We ran PBE on a two-dimensional crystal of RuFeCl6 in R3 (1 layer thick) (remark: doubtful) and found that its magnetic moment is 0.8 μB/atom.
We ran LDA on the (100) face of Co2Sb in P4/nmm (thickness t = 5.6 Å) and found that its magnetic moment is 0.7 μB/atom.
When the (110) surface of CsKMnH6 in F-43m (12.0 Å film) is calculated with PBEsol, the magnetic moment is 0.3 μB/atom.
When a film, in (001) orientation, of CoPd (≈9-Å-thick layer, film plane {311} in the underlying cubic frame, outermost Pd exchanged for Pt) is calculated with PBE, the magnetic moment is 1.2 μB/atom.
We ran rev-vdW-DF2 on a two-dimensional crystal of Fe2AsI in P4mm (1 layer thick) and found that its magnetic moment is 1.2 μB/atom.
We ran PBEsol on a film, in (001) orientation, of IrCo (≈9-Å-thick layer, film plane {311} in the underlying cubic frame, outermost Ir exchanged for Al) (remark: doubtful) and found that its magnetic moment is 0.3 μB/atom.
We ran PBEsol on a sheet of CdMnCl4 and found that its magnetic moment is 0.8 μB/atom.
We ran PBEsol on FeCoMnNi in P4mm and found that its magnetic moment is 2.2 μB/atom. Experimentally, FeCoMnNi (fcc, Fm-3m) has a saturation moment per atom of 0.19 μB (as-cast, not at 0 K).